Calculated properties

LDA gives the (010) surface of AgSn2Se3 (Immm) (11.4 Å film) a work function of 4.51 eV.
rMS-RPBEl predicts that the (010) surface of CaPtGa2 (Cmcm) (15.1 Å film) has a work function of 2.60 eV.
r2SCAN predicts that the (1 1 0) facet of WMo3 (Fm-3m) (8.9-Å-thick slab) has a work function of 4.67 eV.
r2SCAN predicts that the (0 0 1) facet of ScGaAl (Pnma) (7.9-Å-thick slab) has a work function of 3.33 eV.
HISS predicts that the (1 0 0) facet of Sc2Pd2Ag (P4/mbm) (7.3-Å-thick slab) has a work function of 3.24 eV.
r2SCAN predicts that the (010) surface of Pd4CuSn (C2/m) (8.6 Å film) has a work function of 4.39 eV.
r2SCAN predicts that the (0001) facet of Ba3SrPt3 (R-3) (12.0-Å-thick slab) has a work function of 1.97 eV.
r2SCAN gives the (1 0 0) facet of UCuPO (P4/nmm) (5.6-Å-thick slab) a work function of 3.83 eV.
LDA gives the (0 1 0) facet of Sc2ZrCoCu2Al3 (Amm2) (11.3-Å-thick slab) a work function of 3.52 eV.
PBEsol predicts that a (110) film of YAu2In (about 7 Å thick, with Ag for the outermost Au) has a work function of 3.95 eV.
r2SCAN gives the (1 1 0) facet of AuAgCu2 (Pmmm) (4.4-Å-thick slab) a work function of 4.86 eV.
HSE06 gives a (100) surface slab of Ta4Ga2C (approximately 7 Å thick, indexed in the ordered unit cell, with Ti on the outermost Ta sites) a work function of 4.30 eV.
r2SCAN+SOC gives the (0 0 1) facet of Pd4As (P-421c) (5.7-Å-thick slab) a work function of 4.62 eV.
HSE06 gives the (1 1 0) facet of V2MoMn (Fm-3m) (8.3-Å-thick slab) a work function of 4.72 eV.
PBEsol gives a (10-10) surface slab of Nb6CN2 (approximately 9 Å thick, indexed in the ordered unit cell, with Ti on the outermost Nb sites) a work function of 3.07 eV.
r2SCAN+SOC gives the (0 1 0) facet of ZrMoGe (Pnma) (5.3-Å-thick slab) a work function of 3.97 eV.
HISS gives the (11-20) facet of Ba2SrAg (R3m) (9.0-Å-thick slab) a work function of 2.43 eV.
PBEsol gives a two-dimensional structure of PtNb2S4Se2 (C2/m) (number of layers: 1) a work function of 5.34 eV.
HSE12s predicts that the (10-11) surface of RuPt (R-3m) (7.0 Å film) has a work function of 5.25 eV.
r2SCAN predicts that the (0001) surface of Ag3Ga2 (R-3) (10.7 Å film) has a work function of 4.01 eV.
HSE06 predicts that the (1 1 0) facet of Ni3Sn2Sb (Cmcm) (11.8-Å-thick slab) has a work function of 4.62 eV.
r2SCAN gives the (1 0 0) facet of CaAu4Cd2 (I4/mmm) (7.1-Å-thick slab) a work function of 4.32 eV.
PBEsol gives the (0 1 0) facet of La2InGe (Amm2) (9.2-Å-thick slab) a work function of 3.07 eV.
PBEsol+D3(BJ) predicts that a (010) film of Mg3Ga2Al (about 7 Å thick ({001} on the underlying tetragonal axes)) has a work function of 3.61 eV.